r2SCAN+rVV10 with HSE06 band edges predicts that P63/mmc Tl(10-10) on Fm-3m LiF(100) (remark: this method failed a lab check: a barrier's change between two metals on one substrate) has a Schottky barrier to the conduction band of 5.61 eV and a Schottky barrier to the valence band of 6.24 eV.

r2SCAN+rVV10 with HSE06 band edges gives Fm-3m ScSb(100) on C2/c Bi2Se3O10(11-1) (remark: this method failed a lab check: a barrier's change between two metals on one substrate) a Schottky barrier to the conduction band of 0.965 eV and a Schottky barrier to the valence band of 3.73 eV.

r2SCAN+rVV10 with HSE06 band edges predicts that cubic TiRu (110)/cubic HfPdSn (110) (remark: this method failed a lab check: a barrier's change between two metals on one substrate) has a Schottky barrier to the conduction band of 0.318 eV and a Schottky barrier to the valence band of 0.263 eV.

r2SCAN+rVV10 with HSE06 band edges predicts that hexagonal LiPd (10-10)/cubic AlAs (110) (remark: this method failed a lab check: a barrier's change between two metals on one substrate) has a Schottky barrier to the conduction band of 0.866 eV and a Schottky barrier to the valence band of 1.11 eV.

r2SCAN+rVV10 with HSE06 band edges gives cubic NiMnSb (100)/tetragonal SnF4 (001) (remark: this method failed a lab check: a barrier's change between two metals on one substrate) a Schottky barrier to the conduction band of -0.0212 eV and a Schottky barrier to the valence band of 5.56 eV.

r2SCAN+rVV10 with HSE06 band edges gives fcc Al (100)/orthorhombic BaZnF4 (010) (remark: this method failed a lab check: a barrier's change between two metals on one substrate) a Schottky barrier to the conduction band of 0.781 eV and a Schottky barrier to the valence band of 6.39 eV.

r2SCAN with HSE06 band edges gives ZrSi2 on a Ga2AsP (001) substrate (remark: this method failed a lab check: a barrier's change between two contacts on one III–V crystal; this method failed a lab check: a barrier's change between two nitrides or other such compounds on Si or Ge) a Schottky barrier to the conduction band of 1.17 eV and a Schottky barrier to the valence band of 0.642 eV.

r2SCAN+rVV10 with HSE06 band edges predicts that Fm-3m LaMg3(100) on P4/nmm SrHCl(001) (remark: this method failed a lab check: a barrier's change between two metals on one substrate) has a Schottky barrier to the conduction band of 0.910 eV and a Schottky barrier to the valence band of 4.13 eV.